* reaction Ru(CH2CHCH2)2(cod)* → Ru(CH2CHCH2)2* + cod* on Ru(0001) precovered with 7.5 O per nm², 1.59 nm² cell, cod: 1,5-cyclooctadiene: optB88-vdW//rev-vdW-DF2 (remark: the same calculation in rev-vdW-DF2 missed its lab check on clean surfaces' barriers; the clean surface's value is doubtful; it binds differently on the clean surface) coverage-induced shift of the transition-state energy from its clean-surface value, both relative to the gas phase -0.29 eV
* Cu monomer at an A step (square microfacet) on Re(0001): transition-state theory on r2SCAN+rVV10 (remark: this method missed its lab check on barriers) periphery-diffusion hopping rate per path along the foot of the step at 25 °C 69 s⁻¹, periphery-diffusion hopping rate per path along the foot of the step at 100 °C 11000 s⁻¹, periphery-diffusion hopping rate per path along the foot of the step at 250 °C 3.6e+06 s⁻¹, periphery-diffusion hopping rate per path along the foot of the step at 400 °C 8.9e+07 s⁻¹
* zircon (ZrSiO4), substitutional La impurity at the Zr site, charge +1, spin 1, about C1 symmetry, nucleus: O with 1 Si at 1.65 Å and 1 Zr at 2.11 Å, with the most spin: HSE06 (remark: the defect's images may have set the spin's place) local p-channel spin population (PAW-sphere projection) 0.473 electrons
* hydroxylated (001) surface of anatase TiO2 with 4.7 terminal OH groups per nm², Si atom (in C4H13N2Si; bonded to H and 2 N, and to O of the surface) of the adsorbed product of the step O-H* + SiH(NMe2)3 → O-SiH(NMe2)2* + HNMe2, adsorbed at a surface density of 0.78 × 10¹⁴ per cm²: HSE06 ΔSCF on r2SCAN+rVV10 geometries (remark: not checked against measurements; the real surface's full reconstruction is left out; the product may have lower forms) core-level Si 2p3/2 binding-energy shift relative to Si bonded to H and 3 N in gaseous SiH(NMe2)3 0.69 eV
* abstraction SiH2I2(g) + F(g) → SiHI2(g) + HF(g): ωB97M-V//ωB97X-D3(BJ) enthalpy change of the reaction at 298 K -193.8 kJ mol⁻¹, ΔGr at 1 bar and 100 °C -202.9 kJ mol⁻¹, ΔGr at 1 bar and 200 °C -205.3 kJ mol⁻¹, ΔGr at 1 bar and 300 °C -207.6 kJ mol⁻¹, ΔGr at 1 bar and 400 °C -209.8 kJ mol⁻¹
* h-BN (space group P63/mmc), Al on B's site next to B on N's site, at the measured lattice, charge +1, spin 1/2, about Cs symmetry: r2SCAN on HSE06 geometries sum of Al atomic spin populations 0.12 electrons, sum of B atomic spin populations 0.56 electrons, sum of N atomic spin populations 0.32 electrons
* metathesis reaction NbH2F3 + AlH3 → NbH3F2 + AlH2F in the gas phase: transition-state theory with Eckart tunneling on r2SCAN-D4//ωB97X-D3(BJ) (remark: not checked against measurements; in ωB97M-V at 300 °C it's limited by collisions, so only an upper bound; overstated, as the saddle lies below the reactants) log₁₀[k∞(100 °C)/(cm³ molec⁻¹ s⁻¹)] -9.4, log₁₀[k∞(200 °C)/(cm³ molec⁻¹ s⁻¹)] -9.3, log₁₀[k∞(300 °C)/(cm³ molec⁻¹ s⁻¹)] -9.3, log₁₀[k∞(400 °C)/(cm³ molec⁻¹ s⁻¹)] -9.2
* cubic ordered In0.25Al0.75P (space group #215), substitutional Ag impurity at the In site, ordered alloy, elemental reference states for all atomic chemical potentials: r2SCAN with HSE06 band edges + a polaron self-interaction correction (remark: not checked against measurements) defect formation energy at mid-gap 2.41 eV, thermodynamically stable charge state at EF = E_VBM + Eg/2 -1 e
* one Nb atom on free-standing monolayer 1T-TiS2 with one S vacancy in the upper face: HSE06+rVV10 on r2SCAN+rVV10 geometries (remark: not checked against measurements; assumes that the spin changes freely; a lower state that displaces an atom of the sheet isn't counted; a site away from the opening is lower) barrier to cross the sheet from its most stable binding site 1.39 eV
* 3C-SiC (space group F-43m), Zn on Si's site, 3C polytype, charge +1, spin 3/2, about Td symmetry, nucleus: Si with 4 C at 1.88 to 1.89 Å, 3.59 Å from the atom with the most spin, mean of 6 alike: DD-PBE0 on HSE06 geometries spin density integrated over the atom's Voronoi cell 0.000 electrons
* cubic AlRh (space group #221), Ar interstitial migration, p(Ar) = 1 bar, dilute-solution approximation, compound formation neglected: r2SCAN + harmonic transition-state theory (remark: not checked against measurements; the small cell strains the interstitial, raising its energy; the small cell strains the saddle, raising its energy; a lower path may have been missed) base-10 logarithm of the permeability in atoms per meter per second at 100 °C -168.9, base-10 logarithm of the permeability in atoms per meter per second at 400 °C -86.7, base-10 logarithm of the permeability in atoms per meter per second at 800 °C -48.6
* amorphous Ga-Zn oxide (Ga:Zn = 1:2), O atom (bonded to 1 Ga and 3 Zn; 2.86 Å from the defect) at an O vacancy (charge 0; the missing O was bonded to 4 Zn; nearest metals Zn at 1.5 Å, Zn at 1.6 Å, Zn at 1.9 Å, Zn at 2.2 Å and Zn at 3.1 Å): r²SCAN (remark: not checked against measurements; a learned potential made the glass; with the core hole its sign may differ) initial-state O 1s core-level binding energy shift relative to the O average in the defect-free film 0.15 eV, initial-state O 1s core-level binding energy shift relative to the same atom in the defect-free structure 0.11 eV
* tetragonal HfSiO4 (space group #141), vanadium interstitial migration, path: the lowest for long-range travel along one line, charge +2: PBEsol (remark: not checked against measurements) migration energy 0.96 eV, ΔVm (> 0 if the migration barrier rises under compression) 2.1 Å³
* gas-phase dissociative ionization e⁻ + NbF4(OiPr) → NbF4 + OiPr⁺ (rearranged) + 2 e⁻: B2GP-PLYP-D3(BJ)//ωB97X-D3(BJ) (remark: not checked against measurements) thermodynamic threshold energy at 0 K 9.80 eV
* diffusion of P along the Σ11 (113)[1-10] symmetric tilt GB in fcc Rh: PBEsol (remark: the same calculation in r2SCAN missed its lab check) activation energy for diffusion along [1-10] (including any defect formation energy) 2.37 eV, activation energy for diffusion along [33-2] (including any defect formation energy) 2.68 eV, activation energy difference relative to bulk diffusion, along the easiest direction -0.14 eV, Ea,gb(min) − Ea,bulk + ΔE_seg -0.78 eV
* gas-phase ligand exchange MgCp2 + AlH3 → MgHCp + AlH2Cp: ωB97X-D3(BJ) length of the newly formed Mg–H bond in the first product 1.70 Å, Mg-H Mayer BO (bond formed, product 1) 0.97, Hirshfeld charge of Mg in the first product 0.46 e, Al-C distance (new bond, second product) 2.23 Å, Mayer's bond order for the new aluminum-carbon bond in the second-listed product 1.88, Hirshfeld charge on Al in the second product 0.40 e